Simulation summary

[rev-vdW-DF2] MoO2I2 adsorbed on Mo(321) precovered with 10.8 O per nm², 1.11 nm² cell (remark: the layer rearranges into a higher form than its reference, and a lower one may exist; it may split as it lands): Bader net charge Q_ads = -1.68 e, adsorbate-induced work function change = 0.04 eV, highest harmonic vibrational frequency of the adsorbate = 556 1/cm
[rev-vdW-DF2] adsorbed CHCHC on Ru(0001) with preadsorbed O at 9.8 atoms/nm², 1.02 nm² cell: Bader net charge Q_ads = -0.56 e, adsorbate-induced work function change = -0.60 eV, highest harmonic vibrational frequency of the adsorbate = 3022 1/cm